Calculated properties

At the r2SCAN+rVV10 level, the reaction C3H7Cl2Si* + H2 → C3H8Cl2Si + H* at a full inhibitor layer of trichloro(propyl)silane (bound by Si(nPr)Cl3 + H* → SiC3H7Cl2* + HCl; 2.6 per nm²) on NH₂/NH-terminated amorphous Si₃N₄ (4.3 NH₂/nm², 4.3 NH/nm²) (1.16 nm² cell) (remark: its edge-sharing tetrahedra may be unusually reactive; one patch of a glass that a learned potential made; the slab has a lower form) shows a H-N distance of the bond formed in the reaction, in the product geometry of 1.01 Å. According to r2SCAN-D4//ωB97X-D3(BJ), the gas-phase dissociation C6H5Cl → C6H4Cl (SMILES Clc1[c]cccc1) + H (parent molecule: chlorobenzene) (remark: not checked against measurements) has a bond cleavage energy at 0 K of 4.64 eV. According to HSE06 on r2SCAN geometries, an O atom (bonded to 1 In and 3 Zn at 1.91 to 2.16 Å) in amorphous InGaZnO4 (cooled at 3 K/ps) (defect-free, quenched sample 4) (remark: such values missed their lab check; a learned potential made the glass) has a C_Q (e²qQ/h) of ¹⁷O of 1.91 MHz. At the DFT (r2SCAN) level, metallic silver (Ag) [Fm3̄m] (in shear on (001) along [100], other stresses relaxed) (remark: not checked against measurements) shows a critical engineering shear strain at the stress peak of 10.5 %. At the r2SCAN with HSE06 band edges level, Sb_B in c-boron monophosphide shows a charge-state transition level (+/0) referenced to the VBM of 1.54 eV and a charge-state transition level (+/0) under the CBM of 0.42 eV. At the HSE06 ΔSCF level, a Zr atom (bonded to 7 O at 2.02 to 2.33 Å; 1.0 Å into the orthorhombic Hf0.5Zr0.5O2 from the interface) in a stack of orthorhombic-phase (100) Hf₀.₅Zr₀.₅O₂ on top of a-SiO₂ (remark: atoms' shifts narrowly missed their lab check; one small model of the interface; the alloy is an ordered stand-in) shows a Zr 3d binding energy shift with respect to the average peak position within the orthorhombic Hf₀.₅Zr₀.₅O₂ of 0.02 eV. According to rev-vdW-DF2, the reaction Ni(iPr-amd)2* → Ni(CH3CH(CH2)NC(CH3)NCH(CH3)CH3)(iPr-amd)* + H* on Al/Ni-terminated NiAl(110) precovered with 12.2 Al per nm² (1.64 nm² cell, iPr-amd: N,N'-diisopropylacetamidinate) (remark: the surface itself rearranges) has a r(C···H) of the scissile bond in the transition structure of 1.52 Å, a modulus of the imaginary harmonic frequency of the transition structure on a rigid slab of 1364 1/cm and a net atomic Bader charges summed over the adsorbate in the transition state of -3.34 e. According to r2SCAN+rVV10, polar orthorhombic (Pca21) ZrO₂ with Gd on 6.25% of the cation sites and compensating vacancies on 1.56% of the O sites ((111) film at +1% biaxial strain, one quasi-random Zr30Gd2O63 cell, uniform polarization reversal through the tetragonal structure) (remark: this method missed its lab check; the tetragonal structure is distorted; real films switch at far lower fields) has an E_c (intrinsic, max. path slope, forward) of 7.4 MV/cm and an intrinsic E_c from the steepest slope of the path (backward) of 5.1 MV/cm.